Ru(0001), with a quarter layer of O in hcp hollows (2×2), surface Ru atom (bonded to H and 9 Ru, and to Si of the adsorbate; 1.2 Å below the adsorbate-free surface's top heavy atom) beside reacted SiH4 (split into SiH2 (on Ru) and 2 × H (on Ru)), coverage 0.99 per nm² / r2SCAN+rVV10 (remark: other products may be lower) / bond length Ru-H 1.70 Å / shortest bond length Ru-Ru 2.61 Å / longest bond length Ru-Ru 2.77 Å / bond length Ru-Si (to the adsorbate) 2.35 Å
bare, unpassivated (110) RuAl, surface Ru atom (bonded to H, 6 Al and 4 Ru, and to C and N of the adsorbate; 0.2 Å above the adsorbate-free surface's top heavy atom) beside reacted Ta(NMe2)5 (split into C8H24N4Ta (on Al and Ru), C2H5N (on Al and Ru) and H (on Ru)), coverage 1.00 per nm² / r2SCAN+rVV10 (remark: other products may be lower) / bond length Ru-H 1.66 Å / shortest bond length Ru-Al 2.54 Å / longest bond length Ru-Al 2.71 Å / shortest bond length Ru-Ru 2.95 Å / longest bond length Ru-Ru 3.14 Å / bond length Ru-C (to the adsorbate) 2.12 Å